DFT results

According to LAK on r²SCAN geometries, an O atom (bonded to 1 In, 1 Ga and 2 Zn; to 1 In, 1 Ga and 1 Zn without the defect; 2.87 Å from the defect) at an O vacancy holding one H (charge -1; as H on metal; the missing O was bonded to 2 In, 1 Ga and 1 Zn; nearest metals Zn at 1.6 Å, In at 2.0 Å, In at 2.7 Å, Ga at 3.3 Å and Zn at 3.4 Å) in low-density amorphous InGaZnO₄ (5.53 g/cm³) (remark: such values missed their lab check; a learned potential made the glass; metals trap two of the electrons, and in HSE06 such forms are almost never as stable as charge +1; includes a lasting rearrangement of the glass) has a quadrupole coupling C_Q of ¹⁷O of -3.21 MHz.